Formula, Case, Method, Remark, "Rice-Wang change in work of separation per solute atom, solute left in its as-cleaved position (negative if embrittling) [eV]"
Mn at the Σ19 (116)[1-10] symmetric tilt grain boundary in bcc Mo, one solute atom per 0.61 nm², RPBE, only its sign in r2SCAN was checked against measurements, 0.18